Computed values

We ran HSE06 on a Cu atom occupying a Ti lattice site (Cu$_{\mathrm{Ti}}$) in anatase TiO$_{2}$ (charge +1, spin 2, about Cs symmetry, nucleus: O with 2 Ti at 1.89 to 1.96 Å and 1 Cu at 1.95 Å, 1.95 Å from the atom with the most spin, mean of 2 alike) (remark: a lower, rearranged state exists) and found that its ¹⁷O HFC principal value A$_{ii}$ (lowest in magnitude) is -13.0 MHz, its intermediate-magnitude principal value of the ¹⁷O hyperfine tensor is -14.6 MHz, its largest-magnitude principal value of the ¹⁷O hyperfine tensor is -31.0 MHz and its core spin-polarisation contribution to A$_{iso}$(¹⁷O) is 5.39 MHz.
When Zn on Si's site in α-quartz SiO2 in P3221 (charge -1, spin 1/2, about C2 symmetry, nucleus: O with 2 Si at 1.60 to 1.62 Å, 2.59 Å from the atom with the most spin, mean of 2 alike) is calculated with HSE06, the ¹⁷O HFC principal value A$_{ii}$ (lowest in magnitude) is -3.51 MHz, the intermediate-magnitude principal value of the ¹⁷O hyperfine tensor is -3.59 MHz, the largest-magnitude principal value of the ¹⁷O hyperfine tensor is -9.22 MHz and the core spin-polarisation contribution to A$_{iso}$(¹⁷O) is 1.41 MHz.
When an As atom occupying an O lattice site (As$_{\mathrm{O}}$) in zincite (ZnO) (charge +1, spin 1, about C1 symmetry, nucleus: O with 4 Zn at 1.93 to 2.00 Å, 3.26 Å from the atom with the most spin, mean of 3 alike) is calculated with HSE06, the ¹⁷O HFC principal value A$_{ii}$ (lowest in magnitude) is -4.97 MHz, the intermediate-magnitude principal value of the ¹⁷O hyperfine tensor is -5.06 MHz, the largest-magnitude principal value of the ¹⁷O hyperfine tensor is -18.6 MHz and the core spin-polarisation contribution to A$_{iso}$(¹⁷O) is 3.69 MHz.
When a Mg vacancy (V$_{\mathrm{Mg}}$) in rock-salt MgO (charge +1, spin 3/2, about C2v symmetry, nucleus: O with 5 Mg at 2.05 to 2.09 Å, 3.03 Å from the atom with the most spin, mean of 2 alike) is calculated with HSE06 (remark: HSE06, which gave the structure, may spread the hole too far), the ¹⁷O HFC principal value A$_{ii}$ (lowest in magnitude) is 0.07 MHz, the intermediate-magnitude principal value of the ¹⁷O hyperfine tensor is 2.65 MHz, the largest-magnitude principal value of the ¹⁷O hyperfine tensor is -19.4 MHz and the core spin-polarisation contribution to A$_{iso}$(¹⁷O) is 7.28 MHz.
We ran HSE06 on interstitial C in monoclinic ZrO2 in P21/c (charge -1, spin 1/2, about C1 symmetry, nucleus: O with 4 Zr at 2.16 to 2.31 Å, 2.69 Å from the atom with the most spin) (remark: this charge is never the stable one) and found that its ¹⁷O HFC principal value A$_{ii}$ (lowest in magnitude) is -13.9 MHz, its intermediate-magnitude principal value of the ¹⁷O hyperfine tensor is -13.9 MHz, its largest-magnitude principal value of the ¹⁷O hyperfine tensor is -31.1 MHz and its core spin-polarisation contribution to A$_{iso}$(¹⁷O) is 4.38 MHz.
We ran HSE06 on Al on Hf's site next to interstitial F in monoclinic HfO2 in P21/c (charge -1, spin 1/2, about C1 symmetry, nucleus: O with 1 O at 2.07 Å, 3 Hf at 2.19 to 2.24 Å and 1 F at 2.36 Å, part of the defect and with the most spin) (remark: this charge is never the stable one) and found that its ¹⁷O HFC principal value A$_{ii}$ (lowest in magnitude) is 42.5 MHz, its intermediate-magnitude principal value of the ¹⁷O hyperfine tensor is 43.2 MHz, its largest-magnitude principal value of the ¹⁷O hyperfine tensor is -254 MHz and its core spin-polarisation contribution to A$_{iso}$(¹⁷O) is 85.9 MHz.
When the complex formed by a W atom occupying an In lattice site and a Ga vacancy (W$_{\mathrm{In}}$–V$_{\mathrm{Ga}}$) in InGaZnO$_{4}$ in P2/m, no. 10 (Ga and Zn ordered in rows, charge +1, spin 1/2, on the In site with 6 O at a mean 2.19 Å, about C1 symmetry, nucleus: O with 2 Ga at 1.90 to 1.91 Å and 1 Zn at 2.00 Å, 2.61 Å from the atom with the most spin) is calculated with HSE06 (remark: not fully relaxed), the ¹⁷O HFC principal value A$_{ii}$ (lowest in magnitude) is 0.13 MHz, the intermediate-magnitude principal value of the ¹⁷O hyperfine tensor is 0.41 MHz, the largest-magnitude principal value of the ¹⁷O hyperfine tensor is -17.8 MHz and the core spin-polarisation contribution to A$_{iso}$(¹⁷O) is 4.60 MHz.
When a native O interstitial (O$_{\mathrm{i}}$) in C-type Y$_{2}$O$_{3}$ (charge -1, spin 1/2, about C1 symmetry, nucleus: O with 4 Y at 2.26 to 2.46 Å and 1 O at 2.29 Å, part of the defect and with the most spin) is calculated with HSE06 (remark: this charge is never the stable one), the ¹⁷O HFC principal value A$_{ii}$ (lowest in magnitude) is 57.1 MHz, the intermediate-magnitude principal value of the ¹⁷O hyperfine tensor is 58.4 MHz, the largest-magnitude principal value of the ¹⁷O hyperfine tensor is -252 MHz and the core spin-polarisation contribution to A$_{iso}$(¹⁷O) is 88.2 MHz.
We ran HSE06 on a Zr vacancy (V$_{\mathrm{Zr}}$) in ordered Hf$_{0.5}$Zr$_{0.5}$O$_{2}$ in Pc, no. 7 (polar orthorhombic phase, Hf and Zr in alternate (001) planes, charge -3, spin 1/2, about C1 symmetry, nucleus: O with 1 Hf at 2.12 Å, 1 Zr at 2.13 Å and 1 O at 2.20 Å, with the most spin) (remark: this charge is never the stable one) and found that its ¹⁷O HFC principal value A$_{ii}$ (lowest in magnitude) is 76.8 MHz, its intermediate-magnitude principal value of the ¹⁷O hyperfine tensor is 78.4 MHz, its largest-magnitude principal value of the ¹⁷O hyperfine tensor is -292 MHz and its core spin-polarisation contribution to A$_{iso}$(¹⁷O) is 106 MHz.
When an O vacancy (V$_{\mathrm{O}}$) in sinoite (Si$_{2}$N$_{2}$O) (charge +1, spin 1/2, about Cs symmetry, nucleus: O with 2 Si at 1.62 to 1.63 Å, 3.68 Å from the atom with the most spin, mean of 2 alike) is calculated with HSE06 (remark: this charge is never the stable one), the ¹⁷O HFC principal value A$_{ii}$ (lowest in magnitude) is -2.60 MHz, the intermediate-magnitude principal value of the ¹⁷O hyperfine tensor is -2.67 MHz, the largest-magnitude principal value of the ¹⁷O hyperfine tensor is -3.84 MHz and the core spin-polarisation contribution to A$_{iso}$(¹⁷O) is 0.23 MHz.
When a Sb atom occupying an Al lattice site (Sb$_{\mathrm{Al}}$) in alpha-Al$_{2}$O$_{3}$ (charge -1, spin 1/2, about C3 symmetry, nucleus: O with 3 Al at 1.81 to 1.92 Å and 1 Sb at 2.08 Å, 2.08 Å from the atom with the most spin, mean of 3 alike) is calculated with HSE06, the ¹⁷O HFC principal value A$_{ii}$ (lowest in magnitude) is -1.98 MHz, the intermediate-magnitude principal value of the ¹⁷O hyperfine tensor is 8.63 MHz, the largest-magnitude principal value of the ¹⁷O hyperfine tensor is 10.7 MHz and the core spin-polarisation contribution to A$_{iso}$(¹⁷O) is 1.79 MHz.
When F on O's site next to a vacancy of Ga in β-Ga2O3 in C2/m (charge +1, spin 3/2, on the Ga site with 4 O at a mean 1.84 Å and the O site with 3 Ga at a mean 1.91 Å, about Cs symmetry, nucleus: O with 2 Ga at 1.87 to 1.99 Å, with the most spin, mean of 2 alike) is calculated with HSE06 (remark: the ground state is unsure), the ¹⁷O HFC principal value A$_{ii}$ (lowest in magnitude) is 25.1 MHz, the intermediate-magnitude principal value of the ¹⁷O hyperfine tensor is 26.0 MHz, the largest-magnitude principal value of the ¹⁷O hyperfine tensor is -106 MHz and the core spin-polarisation contribution to A$_{iso}$(¹⁷O) is 38.0 MHz.
When a vacancy of In next to interstitial H in bixbyite In2O3 in Ia-3 (charge -1, spin 1/2, on the In site with 6 O at a mean 2.19 Å, about C1 symmetry, nucleus: O with 3 In at 2.18 to 2.29 Å, with the most spin) is calculated with HSE06 (remark: this charge is never the stable one), the ¹⁷O HFC principal value A$_{ii}$ (lowest in magnitude) is 80.1 MHz, the intermediate-magnitude principal value of the ¹⁷O hyperfine tensor is 80.4 MHz, the largest-magnitude principal value of the ¹⁷O hyperfine tensor is -313 MHz and the core spin-polarisation contribution to A$_{iso}$(¹⁷O) is 114 MHz.
When antisite Si on the Hf sublattice (Si$_{\mathrm{Hf}}$) in hafnon (HfSiO$_{4}$) (charge +1, spin 1/2, about C1 symmetry, nucleus: O with 1 Si at 1.57 Å and 1 Hf at 2.05 Å, 2.57 Å from the atom with the most spin) is calculated with HSE06 (remark: a lower, rearranged state exists), the ¹⁷O HFC principal value A$_{ii}$ (lowest in magnitude) is 2.84 MHz, the intermediate-magnitude principal value of the ¹⁷O hyperfine tensor is 3.14 MHz, the largest-magnitude principal value of the ¹⁷O hyperfine tensor is -45.8 MHz and the core spin-polarisation contribution to A$_{iso}$(¹⁷O) is 13.6 MHz.